r²SCAN+rVV10 predicts that MgPu2I6 (magnesium plutonium iodide) (C2/m) has an energy of formation of -1.31 eV/atom.

r2SCAN gives Ba2Pt6CuSi (barium platinum copper silicide) (R-3m) an energy of formation of -0.69 eV/atom.

r²SCAN+rVV10 gives K8As2Po (Immm) an energy of formation of -0.63 eV/atom.

r2SCAN predicts that CaRu2GaC (Cmcm) has an energy of formation of -0.28 eV/atom.

r²SCAN+rVV10 gives Rb3CuS2 (rubidium copper sulfide) (R-3c) an energy of formation of -1.06 eV/atom.

r2SCAN predicts that Sr2Pd3AuSb4 (strontium palladium gold antimonide) (P-4m2) has an energy of formation of -0.78 eV/atom.

r2SCAN gives Cs2UO2F4 (C2/m) an energy of formation of -3.36 eV/atom.

r2SCAN gives ZrFe10B3 (zirconium iron boride) (Fm-3m) an energy of formation of -0.13 eV/atom.

r2SCAN gives CrNi3As4 (chromium nickel arsenide) (P2/m) an energy of formation of -0.28 eV/atom.

r²SCAN+rVV10 gives RbK2SnSb3 (rubidium potassium tin antimonide) (Cm) an energy of formation of -0.49 eV/atom.

r²SCAN+rVV10 predicts that Cs2SrCaBi2 (P-4m2) has an energy of formation of -0.91 eV/atom.

r²SCAN+rVV10 predicts that C6H3B3F9K3 (P-1) has an energy of formation of -1.85 eV/atom.

r2SCAN predicts that Zr10Bi7 intermetallic (P-31m) has an energy of formation of -0.46 eV/atom.

r2SCAN predicts that LaPt3P (I4mm) has an energy of formation of -1.11 eV/atom.

r2SCAN gives magnesium sulphate (MgSO4) (F-43m) an energy of formation of -2.04 eV/atom. Experiment gives MgSO4 (orthorhombic) a formation enthalpy of -1284.9 kJ/mol, or -2.2195 eV/atom (298 K).

r2SCAN gives Hf2MnCu intermetallic (Fm-3m) an energy of formation of -0.05 eV/atom.